Calculations on the initial uptake of bis(cyclopentadienyl)ruthenium after the inhibitor 3-hexyne (100 Pa; a layer with a one-molecule gap in each cell wherever it stays) on bare TiN(100) versus amorphous Si3N4 with 4.3 NH2 and 4.3 NH per nm² (precursor at 10 Pa) with transition-state theory on rev-vdW-DF2//r2SCAN+rVV10 (no better than guessing on published processes) (remark: this method missed its lab check on sticking probabilities; first steps on ideal surfaces, not a film's selectivity; one patch of a glass that a learned potential made; the limits are for a further step that takes 1 s or no time; the slab has a lower form; this approach missed its lab check on selectivity; uptake on TiN(100) is rough) yield a lower limit of lg(r_TiN(100)/r_Si3N4) at 150 °C of 11.9, a lower limit of lg(r_TiN(100)/r_Si3N4) at 250 °C of 9.8, a lower limit of lg(r_TiN(100)/r_Si3N4) at 350 °C of 7.1, an upper limit of the base-10 logarithm of the uptake rate on TiN(100) relative to Si3N4 at 150 °C of 16.9, an upper limit of the base-10 logarithm of the uptake rate on TiN(100) relative to Si3N4 at 250 °C of 13.9 and an upper limit of the base-10 logarithm of the uptake rate on TiN(100) relative to Si3N4 at 350 °C of 9.6.